TASK predicts that a Si vacancy near the interface of SiO2 on Si0.5Ge0.5(001) strained to Si (4.9 Å into the Si0.5Ge0.5 from interface 1, at a site bonded to 2 Ge + 2 Si) (remark: one site in one model; a nearby site is lower; a lower state of another sort isn't counted; the same calculation in HSE06 missed its lab check) has a (-1/-2) charge transition level above the VBM of Si₀.₅Ge₀.₅ of 0.27 eV.